Computed values

[SevenNet-0 (machine-learned potential)] tetragonal LiAuMoO4 (I-4) (remark: without LO-TO splitting): top zone-centre optical mode = 784 cm^-1